PBE+D3(BJ) run on SnPtTe4 (No. 12) finished: density = 8.378 g/cm³, mean distance to the nearest neighbour = 2.772 Å, lattice constant a = 12.97 Å, lattice constant b = 4.145 Å, lattice constant c = 7.228 Å, β of the conventional cell = 122.8 °